Computed values

* RbGeI$_{3}$ in Pna2$_{1}$: r²SCAN+rVV10 shear modulus 7 GPa, Young's modulus 17 GPa
* orthorhombic YF$_{3}$ in Pnma: r2SCAN lattice thermal conductivity along a at 300 K by the Boltzmann equation in r2SCAN 4.98 W/(m K), lattice thermal conductivity along b at 300 K by the Boltzmann equation in r2SCAN 4.96 W/(m K), lattice thermal conductivity along c at 300 K by the Boltzmann equation in r2SCAN 3.17 W/(m K), free path beyond which half of the heat is carried at 300 K by the Boltzmann equation in r2SCAN 11.6 nm, mean lattice thermal conductivity with one isotope of each element at 300 K by the Boltzmann equation in r2SCAN 4.37 W/(m K), share of the heat-carrying phonons' scattering that is by four-phonon collisions at 300 K by the Boltzmann equation in r2SCAN 7.0 %
* Ca$_{4}$Ta$_{3}$NbN$_{8}$ in P2/m: r2SCAN shear modulus 152 GPa, Young's modulus 365 GPa
* HfSe2S in P21/m, carriers: both: HSE06 electron mass in HSE06, in the lightest direction 0.10 mₑ, electron mass in HSE06, in the heaviest direction 4.46 mₑ, density-of-states mass of the electrons in HSE06 1.08 mₑ, assured density-of-states mass of the electrons in HSE06 1.08 mₑ, complexity factor of the electrons in HSE06 7.8, assured complexity factor of the electrons in HSE06 7.8
* C16 Zr$_{2}$Fe, no spin: r2SCAN density 7.10 g/cm³, cohesive energy 5.30 eV/atom, states at Fermi level 0.791 per eV per atom
* CsMgZnBiSe in C222$_{1}$: r2SCAN bulk modulus 22 GPa
* Be$_{9}$Sb$_{2}$SiTe$_{8}$ in Pmm2: r²SCAN+rVV10 net magnetic moment 0.00 μB per atom
* RuSiSe in P2$_{1}$/c: Meep, on r²SCAN+rVV10 with the gap of HSE06 wire grid's extinction ratio at 365 nm 33.6 dB, wire grid's transmittance at 365 nm 60 %
* Mg$_{3}$ZnTi$_{4}$O$_{12}$ in R3: r2SCAN density 4.23 g/cm³, energy above competing phases 3 meV/atom, cohesive energy 6.07 eV/atom
* (NO)(PF$_{6}$) in P$\bar{1}$: r²SCAN+rVV10 bulk modulus 25 GPa
* LiRh$_{2}$Ga$_{3}$ (10$\bar{1}$0) in P$\bar{3}$m1: PBEsol surface energy 1.28 J/m²
* Ti$_{4}$CN$_{2}$ in Cmmm: r2SCAN net magnetic moment 0.00 μB per atom
* Ge3Si in I-42d: r2SCAN density 4.63 g/cm³, energy above competing phases 7 meV/atom, cohesive energy 4.07 eV/atom
* TbB$_{2}$C in Pbam: r2SCAN formation energy -0.61 eV per atom
* CoAlO$_{3}$ in R3c: r²SCAN, at 300 K with vibrations volume at 300 K with vibrations by r2SCAN 8.58 Å³ per atom
* Li$_{2}$SrZr$_{2}$N$_{4}$ in R$\bar{3}$m: HSE06 computed band gap 1.76 eV